DFT-r2SCAN gives a neutral lanthanum-site vacancy (next to 6 Te) in cubic La₄PoTe₃ (space group Pm3̄m) (32-atom host supercell, chemical potentials taken from the elemental phases) (remark: doubtful) a ΔE_f of 1.65 eV.

DFT-r2SCAN gives a neutral zirconium-on-aluminum antisite (14-fold site) in monoclinic ZrFe₄Al₈ (space group C2/m) (26-atom simulation cell) a mean radial shift ⟨Δr⟩ of the defect's first neighbours (negative if inward) of 0.034 angstrom and a max. displacement of host atoms of 0.169 angstrom.